monoclinic PtLaO₃ (space group P2₁/m, #11); r2SCAN; O 2p orbital occupancy per atom: 4.8; occupied O 2p band center relative to the Fermi level: -3.43 eV
monoclinic Bi₂La₄AsSe (space group P2/m, #10); r2SCAN+rVV10; density of states at the Fermi energy: 0.31 per eV per atom
Cs3RbPo2 (space group P-4m2); r2SCAN+rVV10; energy separation between the two highest valence bands: 0.00 eV
monoclinic NpTlNaCl₅ (space group C2/c, #15); r2SCAN+rVV10; saturation magnetic polarisation J_s: 0.19 T
monoclinic In₂CuLa₈ (space group C2/m, #12); r2SCAN (remark: metallic, and in good metals electrons carry most of the heat); ratio of bulk to shear moduli (K/G): 2.54; longitudinal sound velocity v_L: 2.96 km/s; shear-wave speed c_s: 1.51 km/s; v_m: 1.69 km/s; Debye characteristic temperature: 159 K; minimal lattice thermal conductivity (k_min): 0.33 W/mK
rhombohedral PaSrCl₆ (space group R-3, #148); r2SCAN+rVV10; in-plane electron effective mass m*_ab: 11 m_0; c-axis electron effective mass: 10 m_0
Cs6Au2HCl3 (space group C2/m); r2SCAN+rVV10; distance between the nearest cesium and hydrogen atoms: 3.33 Å; distance between the nearest cesium and chlorine atoms: 3.40 Å; distance between the nearest cesium and gold atoms: 3.53 Å
monoclinic GdNaP₄O₁₂ (space group P2₁/c, #14); r2SCAN shifted to the HSE06 gap; refractive index n along [010] at λ = 589 nm: 1.57; refractive index along the a axis at 589 nm: 1.57; index of refraction at 589 nm for light polarized perpendicular to the ab-plane: 1.60
monoclinic SbP₅O₁₅ (space group P2₁/m, #11), Mössbauer signal from 121Sb nuclei; r2SCAN+rVV10; Sb Mössbauer isomer shift with respect to InSb: 9.52 mm/s; e²qQ for Sb: 7.57 mm/s; EFG V_zz (Sb): -17.3 ×10²¹ V/m²; EFG asymmetry (Sb): 0.31
monoclinic MnNaCs₂O₄ (space group P2₁/m, #11); r2SCAN+U; E_f: -1.82 eV per atom
rhombohedral GaIr₃La₂ (space group R-3m, #166); r2SCAN; La 5d orbital occupancy per atom: 2.2; occupied La 5d band center relative to the Fermi level: -3.03 eV; La 4f orbital occupancy per atom: 0.3; occupied La 4f band center relative to the Fermi level: -2.11 eV; Ir 5d orbital occupancy per atom: 8.0; occupied Ir 5d band center relative to the Fermi level: -2.61 eV
tetragonal Sn₃Ni₁₂V (space group P4/mmm, #123); r2SCAN; bulk resistivity times mean free path along the axis where the product is largest: 72.7 ×10⁻¹⁶ Ω m²
triclinic C₃₂H₂₄N₂O₁₄Rh₂ (space group P-1, #2); r2SCAN+rVV10; EFG V_zz (N): -7.53 ×10²¹ V/m²; EFG asymmetry (N): 0.37; N NQCC (absolute value): 3.72 MHz; position of the highest-frequency peak in the nitrogen NQR spectrum: 3.14 MHz; EFG V_zz (Rh): -15.2 ×10²¹ V/m²; EFG asymmetry (Rh): 0.35
rhombohedral LaTlTeSe (space group R3m, #160); r2SCAN+rVV10; distance to the convex hull: 32 meV/atom; cohesion energy: 4.43 eV per atom; volumetric mass density: 6.63 g/cc; spin-orbit-corrected formation energy per atom: -1.443 eV per atom
tetragonal BiPd₅As (space group P4/mmm, #123); r2SCAN; density of states at the Fermi energy: 0.65 per eV per atom
Rb4Tb3NpS8 (space group R-3m); r2SCAN+rVV10 shifted to the HSE06 gap; ordinary refractive index at 589 nm: 2.52; index of refraction for c-polarized light (589 nm): 2.15